First-principles data

K2NaAs in P63/mmc by HSE → calculated least direct gap 0.80 eV, calculated band gap with spin-orbit coupling 0.73 eV
Ti6GeC3 in P21/m by r²SCAN → interband ε2 (0.5 eV) 59, interband ε2 (0.75 eV) 41, interband ε2 (1 eV) 33, interband ε2 (1.25 eV) 28, interband ε2 (1.5 eV) 23, interband ε2 (2 eV) 16